r²SCAN gives the (310) luzonite Ga0.75Al0.25As surface (remark: perhaps lowered by a distortion) a surface energy of 0.98 J/m².

r²SCAN predicts that the (321) Al4Co3Cu surface (Im-3m, No. 229) has a surface energy of 2.22 J/m².

r2SCAN+rVV10 predicts that the (40-1) Br2Cl4ORu2 surface (Cm, No. 8) has a surface energy of 0.16 J/m².

r²SCAN gives the (11-20) surface of SrNiPd4 (P-6m2) a surface energy of 1.39 J/m².

r²SCAN predicts that the (11-20) 8H-CSi surface (P6_3mc, No. 186) has a surface energy of 3.12 J/m². Experiment gives CSi (hexagonal, P63mc) a mean surface energy of 3 J/m².

r2SCAN+rVV10 predicts that the (111) Co3H3Mn4O16Si surface (P1, No. 1) (remark: may be polar) has a surface energy of 1.51 J/m².

r²SCAN predicts that the (10-11) BaO3Sr2 surface (P-3m1, No. 164) has a surface energy of 0.70 J/m².

r2SCAN+rVV10 predicts that the (10-1) Bi2Mg10Te7 surface (P2_1, No. 4) has a surface energy of 0.40 J/m².

r²SCAN predicts that the (110) CMn6V3 surface (I4/mmm, No. 139) has a surface energy of 1.87 J/m².

r²SCAN gives the (10-12) CrRu3Si2 surface (P-3m1, No. 164) a surface energy of 2.34 J/m².

PBEsol gives the (210) KMoNbO6 surface (P4bm, No. 100) a surface energy of 0.66 J/m².

r²SCAN predicts that the (103) surface of LuCrCoSi2 (P4/nmm) has a surface energy of 1.75 J/m².